First-principles data

According to r²SCAN+U, grattarolaite (Fe3O3(PO4)) [R3m] (remark: without scattering by spins) has an a-axis lattice thermal conductivity κ_lat at 300 K (r2SCAN+U, phonon BTE) of 4.27 W/m·K, a lattice thermal conductivity along the b axis at 300 K (BTE, r2SCAN+U) of 4.27 W/m·K, a c-axis lattice thermal conductivity at 300 K from the Boltzmann transport equation with r2SCAN+U of 4.63 W/m·K, a maximum directional κ_L at 300 K from the r2SCAN+U phonon Boltzmann transport equation of 4.63 W/m·K and an average lattice thermal conductivity of the isotopically pure crystal at 300 K (BTE, r2SCAN+U) of 4.39 W/m·K.
At the r²SCAN+rVV10 level, the (100) surface of Y2MoTe3O12 [Pnma] shows a VBM depth below vacuum of 6.96 eV.
According to r2SCAN, Ni4Ta2O9 [No. 165] has a B_0 of 195 GPa.
According to phonons alone in r²SCAN, at 300 K, SrNiGe [No. 62] has an electronic mean free path ℓ at T = 300 K calculated with r²SCAN of 4.6 nm.
According to r2SCAN, GaOF [Pmn21] has a calculated lowest direct bandgap of 2.94 eV.
According to r²SCAN+rVV10, Fe3Co7 [No. 12] has an average interband ε_2 from 800 to 2500 nm of 16.5, a volume-normalized absorption cross-section of a small spherical particle in water, averaged over λ = 700–1350 nm of 5.9 μm² per μm³ and a volume-normalized absorption cross-section of a small spherical particle in water, averaged over λ = 400–700 nm of 14.7 μm² per μm³.
According to r²SCAN+rVV10, Bi2TeS2 [No. 166] has a B_0 of 34 GPa.
At the phonons at Γ and the response to a field (r²SCAN+rVV10) level, OsSbTe [No. 14] shows a static dielectric constant used in AMSET of 26.1 and a polar phonon effective energy ħω_eff of 27 meV.
At the r2SCAN level, Ni6GaAs [No. 123] shows an enthalpy of formation of -0.22 eV atom⁻¹.
At the r2SCAN level, the (31-2) surface of Ca2ZrO4 [No. 12] shows a surface energy of 0.78 J/m².
According to G₀W₀@r²SCAN, Pd4GaSn [No. 62] has a G0W0 electron lifetime at 2 eV of 16.4 fs, a G0W0 electron inelastic mean free path at 2 eV of 8.9 nm, a G0W0 electron inelastic mean free path at 5 eV of 2.4 nm, a G0W0 quasiparticle lifetime of holes 2 eV below the Fermi level of 11.3 fs and an inelastic scattering length of holes at 2 eV in the G0W0 approximation of 1.0 nm.
At the r²SCAN+U, with HSE06's ε∞ level, Cu3MgV4O14 [P1] shows a highest Γ-point phonon frequency including LO–TO splitting of 1028 1/cm and a static birefringence Δn(0) of 0.494.
At the r2SCAN level, Ti(CO3)2 [No. 14] shows an average volume per atom of 11.6 A^3/atom.
According to Boltzmann equation in the hybrid HSE06, with S's mass set to 16, ordered ZnTe0.75S0.25 [No. 215] (temperature: 300, mass of: S, mass: 16.0) has a proportion of lattice thermal conductivity due to interband phonon tunnelling at 300 K (Boltzmann transport, HSE06, modified mass for one element) of 1.52 %, a 4ph share of the total scattering rate of heat-carrying phonons at 300 K (HSE06 phonon BTE, mass substitution on one element) of 16.6 %, a median mean free path for heat conduction at 300 K from the phonon Boltzmann equation with HSE06 and a modified mass for one element of 148.7 nm, a lattice thermal conductivity along the a axis at 300 K from the Boltzmann transport equation using HSE06, with the mass of one element altered of 10.55 W/m·K, a lattice thermal conductivity along the b axis at 300 K from the Boltzmann transport equation in HSE06 with the atomic mass of one element changed of 10.55 W/m·K and a c-axis lattice thermal conductivity κ_l at T = 300 K from Boltzmann transport with the HSE06 hybrid functional and a modified mass for one element of 10.55 W/m·K.
At the r2SCAN level, the (311) surface of CaCu4In [No. 216] shows a surface energy of 1.22 J/m².
According to TASK, K6Si10O23 [Amm2] has a calculated E_g of 7.37 eV.
According to r²SCANh, chalcopyrite NaPN2 [No. 122] has a calculated lowest direct bandgap of 6.25 eV, a mass per unit volume of 3.19 g/cm3 and an E_hull (compound itself excluded from the hull) of -213 meV/atom.
According to HSE06, Li5Cu2Fe5O12 [No. 5] has a frequency of the highest optical mode at Γ calculated with the HSE06 hybrid functional, neglecting LO–TO splitting of 669 1/cm, a HSE06 I_IR of the most intense line of 2564 km/mol per formula unit, a volume-normalized sum of all IR mode intensities calculated with HSE06 of 87.43 km/mol per Å³ and a fraction of the total IR intensity in the strongest line (HSE06) of 13 %.
According to OFR2, MnFeCo2 [No. 123] has an enthalpy of formation of -0.13 eV atom⁻¹.
At the PBEsol, with HSE06's band energies level, SrAs2O6 [No. 162] shows a product of the electron mobility and the 3/2 power of the relative DOS effective mass of 20 cm²/Vs and an electron mobility μ_e in the [001] direction of 46 cm²/Vs.
At the HSE06+D3 level, LiHgI3 [Cmc21] shows a magnetization M of 0.00 Bohr magnetons per atom.
According to r²SCAN, from the optical spectrum, La4HfN5 [No. 12] has an intraband plasma energy ħω_p of 3.48 eV.
At the r2SCAN level, ZrNiSn half-Heusler shows a B_0 of 132 GPa.
According to r2SCAN, the (31-2) surface of Ti4NbC4 [C2/m] has a surface energy of 1.97 J/m².